Calculations on the etch step (*Si)2SiF2 + HF(g) → (*Si)SiF3 + *SiH (HF breaking the Si-Si back bond; once the site has reacted with 1 F2) on Si(111) with a full layer of F, one on each top Si atom (A = 1.15 nm² per surface cell) with r2SCAN+rVV10 (remark: an adsorbed atom starts beneath the surface) yield a Si-F separation at the saddle point (bond formed in the reaction) of 1.89 Å, a Si-H separation at the saddle point (bond formed in the reaction) of 1.87 Å, an interatomic F-H distance in the activated complex (bond cleaved by the reaction) of 1.09 Å, a Si···Si separation in the transition state, a bond that is broken of 2.72 Å and a lower bound on ν‡, the imaginary frequency at the saddle point of 589 1/cm.